Computed values

[r²SCAN on r²SCAN+rVV10 geometries] Pca2_1 HfO2 (001) slab in vacuum (4 cation layers), 1 O²⁻ relocated to the positive face from the negative face for every 52 Å², 1 by 2 surface cell, polar direction parallel to c (remark: not checked against measurements; it may have no barrier to the lower form; only metastable): γ_surf (mean of both faces) = 2.1 J m⁻², energy difference E − E_m (m: bulk monoclinic P21/c phase) = 917.2 meV per cation, difference in vacuum energy level, positively poled face minus negatively poled face = -0.89 eV
[LDA on rescaled PBEsol geometries] hexagonal Co (No. 194), (20-21) slab, vicinal, unreconstructed, terrace plane: (10-10), terrace termination: short d_12, edge termination: lowest PBEsol energy, min. CN: 8 (Co) (remark: not checked against measurements): γ_surf = 3.1 J m⁻²; vs observed: Co (phase not stated): mean surface energy 2.282 J/m² (high temperature, printed temperature unit doubtful)